Simulation summary

Task: estimate the LDA result for a tetragonal ZrAl3(100) slab (8.0 Å thick film) (remark: doubtful: it includes the strain energy of another functional's geometry).
Answer: surface energy 1.96 J m⁻²

Q: What does BEEF-vdW give for an YFeSi(100) slab (P4/nmm) (8.0 Å thick film)?
A: The net spin moment is 0.21 μB per atom.

Task: estimate the r2SCAN result for a substitutional selenium impurity at the iridium site (Se_Ir) in rutile IrO2 (with 25% selenium) (remark: doubtful).
Answer: average distance from the dopant site to its 6 nearest neighbors 2.015 angstrom and ΔV_atom/V_atom 1.893 %

Q: What does optB88-vdW give for FeIr2Rh (I-4m2)?
A: The net spin moment is 0.75 μB per atom.

Q: What does r2SCAN give for a neutral missing barium atom (v_Ba) (23-fold site) in Ba3MnGe2O8 (P-3m1) (28 atoms per supercell, pure elements as reference) (remark: doubtful: the cell's symmetry or starting geometry may have kept it from a lower structure)?
A: The defect formation enthalpy ΔH_f is 7.46 eV.

Q: What does r2SCAN give for a substitutional germanium impurity at the gallium site (Ge_Ga) in Ru3FeGa2 (P4/mmm) (1 of 8 replaced)?
A: The electronic DOS in a window of about ±0.4 eV centered on the Fermi energy is 0.742 states/eV per atom, the spin polarization near E_F is -1.03 %, the total magnetization of the cell is 0.335 μ_B and the largest local magnetic moment (spin contribution) is 3.146 μ_B.

Q: What does HSE06 give for the (11-20) surface of Pb2SnSTe2 (P3m1) (8.8 Å film)?
A: The ionisation energy is 4.87 eV.

Q: What does BLYP give for a MgCdSSe(100) slab (Pmn21) (8.3 Å thick film)?
A: The electron affinity χ is 3.62 eV.

Q: What does PET-OMAD-S (machine-learned potential) give for a neutral missing hafnium atom (v_Hf) (site 3 of 3) in Hf3Zr4TiN8 (Cm) (48 atoms per supercell, pure elements as reference)?
A: The defect formation enthalpy ΔH_f is 2.86 eV.

Task: estimate the HSE06+D3(BJ) result for a neutral missing sulfur atom (v_S) (site 2 of 2) in Ga8TeSe5S2 (P3m1) (supercell of 48 atoms).
Answer: calculated maximum bandgap in the neighbourhood of the Fermi energy 0.619 eV and calculated ε(lowest unoccupied) − ε(highest occupied) 0.619 eV

Q: What does vdW-DF2 give for a substitutional iodine impurity at the sulfur site (I_S) (next to 3 Mo) in NbMo3S4Se4 (Pmm2) (1 of 16 replaced)?
A: The electronic DOS in a window of about ±0.4 eV centered on the Fermi energy is 0.285 states/eV per atom.

Q: What does HSE06 give for a Zr4AuAs(101) slab (P4/mcc) (8.4 Å thick film) (remark: doubtful: it includes the strain energy of another functional's geometry)?
A: The surface energy is 1.65 J m⁻².